Calculated properties

Calculations on a Ga(Zr)-N(O) pair in monoclinic ZrO2 [No. 14] (charge +4, at a 3-fold site of O, C1 symmetry, local vibrational mode: the highest of 3, mainly a stretch of O-N) with DFT (r2SCAN) (remark: its lab check passed, but had no case like this; the structure may be metastable in r2SCAN) yield a harmonic frequency ω of 1455 cm^-1, a harmonic frequency ω with nitrogen-15 substituted for the defect's nitrogen-14 atom of 1428 cm^-1 and a harmonic wavenumber after ¹⁶O → ¹⁸O isotopic substitution of one oxygen atom 1.23 Å from the defect's nitrogen of 1421 cm^-1.
With rev-vdW-DF2, we obtain for the band of the scissor of CH2 bonded to three Mo (one mode per cell) at the reacting site after the step Me* → CH2* + H* (earlier: Me is adsorbed alone) on bare Mo(110) surface (1.1 nm² supercell) (remark: such values missed their lab check in r2SCAN+rVV10; the product may have lower forms) a harmonic frequency ω of 1392 cm^-1.
With rev-vdW-DF2, we obtain for the band of the antisymmetric Hf-N stretch of N bonded to two C and Hf (mixed with the skeletal bend at N bonded to two C and Hf; rock of CH3 bonded to N; one mode per cell) at the reacting site after the step Hf(NMe2)4 → Hf(NMe2)3* + NMe2* on Ru(0001) with hcp-site O at one-quarter-monolayer coverage in a (2×2) arrangement (1.0 nm² supercell) (remark: such values missed their lab check in r2SCAN+rVV10; the product may have lower forms) a harmonic frequency ω of 516 cm^-1.
With HSE06 at r²SCAN's lattice, we obtain for F on O's site next to interstitial H in alpha-SnO [P4/nmm] (charge +2, C1 symmetry, local vibrational mode: the highest of 3, mainly a stretch of O-H) a harmonic frequency calculated in the 72-atom host supercell with one k-point of 3440 cm^-1.
With DFT (PBEsol), we obtain for the band of the Si-O stretch of OH bonded to Si (mixed with the motion of the slab's own bonds; the higher in wavenumber of 2 such; one mode per cell) at the reacting site before the step O-HfCl3* + H2O2 → O-HfCl2(OOH)* + HCl (earlier: HfCl4 binds at O-H and loses Cl as HCl) on α-cristobalite SiO2(101) with 4.9 single silanols per nm² (1.6 nm² cell) (remark: such values missed their lab check in r2SCAN+rVV10) a harmonic frequency ω of 975 cm^-1.
Calculations on the band of the antisymmetric Si-N stretch of NH bonded to two Si (one mode per cell) at the reacting site before the step Ru(dmbd)(CO)3 → Ru(dmbd)(CO)2* + CO (dmbd = 2,3-dimethylbutadiene) on β-Si3N4(0001) with 6.0 NH2 and 6.0 NH per nm² (1.5 nm² cell) with r²SCAN+rVV10 (remark: such values missed their lab check in r2SCAN+rVV10; less sure, as it couples to atoms that were held) yield a harmonic frequency ω of 949 cm^-1.
Calculations on the band of the C-C stretch of CH bonded to two C and W (mixed with the bend of CH bonded to two C and W; bend of CH bonded to two C and two W; the 3rd highest in wavenumber of 3 such; one mode per cell) at the reacting site after the step aniline → NHPh* + H* (aniline dissociates at a bond to H) on bare W(110) surface (1.1 nm² supercell) with rev-vdW-DF2 (remark: such values missed their lab check in r2SCAN+rVV10; the product may have lower forms) yield a harmonic frequency ω of 879 cm^-1.
With r²SCAN+rVV10, we obtain for the band of the rock of GeH3 bonded to Ge (2 modes per cell) at the reacting site after the step Ge2H6(g) → GeH3* + GeH3* (at two bonded surface atoms (bare Si and bare Ge)) on otherwise H-passivated (110) surface of Si (1.3 nm² supercell) (remark: the product may have lower forms) an ω_harm (intensity-weighted mean) of 465 cm^-1 and a harmonic vibrational frequency upon H-to-D isotopic substitution of 339 cm^-1.
With RPBE at r²SCAN's lattice, we obtain for a Ti(Hf)-O(i) pair in ferroelectric orthorhombic HfO2 (charge +2, at a 3-fold site of O, C1 symmetry, local vibrational mode: the 2nd highest of 2, mainly a stretch of O-O) (remark: its lab check passed, but had no case like this) a harmonic frequency ω of 831 cm^-1.
With RPBE at r²SCAN's lattice, we obtain for a Hf(Al)-H(i) pair in wurtzite AlN [No. 186] (charge 0, Cs symmetry, local vibrational mode: the 2nd highest of 3) a harmonic frequency ω of 1451 cm^-1.
Calculations on a Sc(Ga)-Be(i) pair in wurtzite GaN (charge +2, Cs symmetry, local vibrational mode: the highest of 7, mainly a stretch of N-Be) with DFT (r2SCAN) yield a harmonic frequency ω of 912 cm^-1 and a mode wavenumber in the harmonic approximation (one N 1.63 Å from the defect's Be labelled as ¹⁵N rather than ¹⁴N) of 905 cm^-1.
With r²SCAN+rVV10, we obtain for the band of the O-H stretch of OH bonded to Ga (one mode per cell) at the reacting site before the step O-H* + O-SiMe2(NMe2)* → (O)2SiMe2* + HNMe2 (earlier: SiMe2(NMe2)2 binds at O-H and loses NMe2 as HNMe2) on amorphous InGaZnO4 surface carrying 6.9 × 10¹⁴ OH/cm² (1.2 nm² supercell) (remark: such values missed their lab check in r2SCAN+rVV10; one small patch, and a learned potential made the glass) a harmonic frequency ω of 3785 cm^-1, an anharmonic wavenumber ν̃_anh (Morse approximation) of 3598 cm^-1 and a harmonic vibrational frequency upon H-to-D isotopic substitution of 2755 cm^-1.
With r²SCAN+rVV10, we obtain for a gain peak (mostly the C-H stretch of CH3 bonded to N) in the infrared difference spectrum (after less before, reacting groups only, field normal to the surface, 20 cm-1 line width) of the step SiMe3(NMe2) → SiMe3* + NMe2* on clean (100) face of germanium with p(2×2)-ordered buckled dimers (1.3 nm² supercell) (remark: the product may have lower forms) a harmonic frequency ω of 2994 cm^-1.
Calculations on B on Si's site next to O on C's site in 3C-SiC [F-43m] (3C polytype, charge +1, C3v symmetry, local vibrational mode: the only one, mostly of atoms other than the defect's B and O, 2-fold degenerate, in a phonon gap) with RPBE at r²SCAN's lattice (remark: its lab check passed, but had no case like this) yield a harmonic frequency ω of 697 cm^-1.
With RPBE, we obtain for a N(S)-V(S) pair in 2H-MoS2 [No. 194] (2H polytype, at the measured lattice, charge 0, Cs but nearly C3v symmetry, local vibrational mode: the 2nd highest of 3) a harmonic frequency ω of 670 cm^-1.
Calculations on C on O's site next to La on Zr's site in HfZrO4 [Pc] (polar orthorhombic phase, Hf and Zr in alternate (001) planes, charge 0, at a 3-fold site of O, C1 symmetry, local vibrational mode: the only one, mainly a stretch of O-C) with PBEsol at r²SCAN's lattice (remark: its lab check passed, but had no case like this) yield a harmonic frequency ω of 957 cm^-1.